Calculated properties

Crystal; Symmetry; Functional; Average volume per atom [Å³ per atom]
Sr2MgAs2; Cmc21; r2SCAN+rVV10; 28.5
RbSnAs; P63mc; r2SCAN+rVV10; 33.3
SrMgSbH; P3m1; r²SCAN; 23.6
In3AsSe3; P3m1; HSE06+D3; 26.4
BaRhGe; P4/nmm; optB88-vdW; 27.7
NaSrAu2P2; P-3m1; GGA-PBEsol; 21.6
Rb3LuGe3O9; P212121; r²SCAN; 18.2
Hg2ICl; I4mm; HSE06+D3; 30.9
Rb4SrCd4O7; C2/c; r²SCAN; 19.4
RbMg2BiTe; I4mm; r2SCAN+rVV10; 33.8
Hf2SiAs3; P-4m2; r²SCAN; 18.1
BeIn2Te4; I-42m; r2SCAN+rVV10; 32.2
LiPt3Cd2H; P4/mmm; r²SCAN; 14.0
Mg(ClO2)2; P-1; r2SCAN+rVV10; 13.4
YRh6As4; P-6m2; r²SCAN; 15.5
ScIn2Te3; P-3m1; r²SCAN; 30.6
ScCuBe4; P6222; r²SCAN; 11.0
SrAs; P63/mmc; r2SCAN+rVV10; 30.1
Ca3Y(BO3)3; Ama2; r²SCAN; 12.1
KSrIr; P-3m1; r2SCAN+rVV10; 43.8
KHCO3; P1; r²SCAN; 12.9
Li2PtH4; I4/mmm; r²SCAN; 9.4
LiSc2BeC4; Immm; r²SCAN; 10.5
RhPdBe2; P4/mmm; r²SCAN; 10.8